First-principles data

r2SCAN shifted to the HSE06 gap run on AcFeH6Na (P3m1) finished: long-wavelength index of refraction = 2.14, optical permittivity ε_opt = 4.56, index of refraction n for 589 nm light = 2.22, Δn(λ → ∞) = 0.070, birefringence at 589 nm = 0.078, Abbe coefficient = 17
HSE06 run on As2La3Sb (Immm) finished: computed energy band gap = 0.00 eV
r²SCAN run on UNi2As2 (P4/nmm) finished: average volume of uranium atoms by Bader partitioning = 20.4 Å³, average volume of nickel atoms by Bader partitioning = 12.4 Å³, average volume of arsenic atoms by Bader partitioning = 17.8 Å³
r2SCAN+rVV10 run on CsRb2PbBr5 (Immm) finished: energy offset between the first and second valence bands = 1.04 eV
r²SCAN run on Cr2MnV8 (C2/m) finished: minimum V–Cr interatomic distance = 2.45 Å, minimum V–Mn interatomic distance = 2.48 Å
r²SCAN run on Pd8Sn2Ti (C2/m) finished: g(EF) = 0.46 per eV per atom
r²SCAN run on CaGa6Y2 (P6/mmm) finished: interband part of Im ε(ω) at a photon energy of 3 eV = 11, interband part of Im ε(ω) at a photon energy of 5 eV = 9.0
r²SCAN run on W2Cr3Ge (R-3m) finished: average volume of tungsten atoms by Bader partitioning = 16.7 Å³, average volume of chromium atoms by Bader partitioning = 10.5 Å³, average volume of germanium atoms by Bader partitioning = 14.3 Å³
r2SCAN+rVV10 shifted to the HSE06 gap run on Ba2AlAsSe5 (Pnma) finished: long-wavelength index of refraction = 2.44, optical permittivity ε_opt = 5.98, index of refraction n for 589 nm light = 2.62, Δn(λ → ∞) = 0.063, birefringence at 589 nm = 0.091, Abbe coefficient = 10
r2SCAN+rVV10 run on Cl6CsSbSr (P312) finished: modulus of the strontium nuclear quadrupole coupling e²Qq/h = 15.3 MHz, highest ν_NQR(Sr) = 2.55 MHz, Vzz(Sb) = -0.166 ×10²¹ V/m², η of the EFG at Sb = 0.00, modulus of the antimony nuclear quadrupole coupling e²Qq/h = 2.18 MHz, highest ν_NQR(Sb) = 0.653 MHz
r²SCAN run on CrCuS3Sr (P2_1/m) finished: separation of the two highest valence bands in the VBM spin channel = 0.00 eV
r²SCAN run on Ca2Ge3Pt4 (Cmce) finished: lightness in the CIE L*a*b* color space = 78, CIELAB a* = 1, b* (CIELAB color) = 11, C*ab = 11
r²SCAN run on Zr3MoRh2 (P4/mmm) finished: average net Bader charge per Zr atom = 1.41 e, average net Bader charge per Mo atom = -1.17 e, average net Bader charge per Rh atom = -1.53 e
r2SCAN+U run on CrO2Sn (R-3m) finished: occupation n_2p per O atom = 5.0, centroid of the occupied O 2p PDOS (EF = 0) = -5.06 eV
r²SCAN run on PtRhSn4 (P4/mmm), 119Sn Mössbauer spectrum finished: tin isomer shift referenced to SnO2 or CaSnO3 = 1.90 mm/s, Mössbauer quadrupole splitting of tin = 0.46 mm/s, Vzz(Sn) = -4.96 ×10²¹ V/m², η of the EFG at Sn = 0.88
r²SCAN run on Ca2MoN4Sr (Pbca) finished: volume per atom = 16.5 A^3/atom